DFT (r2SCAN) run on Na₃CdSbO₅ [P-1], (11-1) surface plane finished: surface energy σ = 0.87 J m-2
r2SCAN+rVV10 run on HfTa₃ [Fm-3m], (111) surface plane finished: surface energy σ = 2.84 J m-2
DFT (r2SCAN) run on ScTi₃Ru₆Si₂ [Immm], (100) surface plane finished: surface energy σ = 2.48 J m-2
r2SCAN+rVV10 run on Cs₂Cu₃O₂Br [P-3m1], (0001) surface plane, another termination (remark: may be polar) finished: surface energy σ = 0.78 J m-2
DFT (r2SCAN) run on KCu₁₅InGa₈Al₇Te₃₂ [P1], (10-1) surface plane (remark: may be polar) finished: surface energy σ = 0.35 J m-2
DFT (r2SCAN) run on Ru₂TiSb [I4/mmm], (102) surface plane finished: surface energy σ = 1.69 J m-2
DFT (r2SCAN) run on SrCaPrSbO₆ [P-1], (-112) surface plane finished: surface energy σ = 1.10 J m-2
r2SCAN+rVV10 run on B4AsP3 [P63mc], (21-30) surface finished: surface energy σ = 1.79 J m-2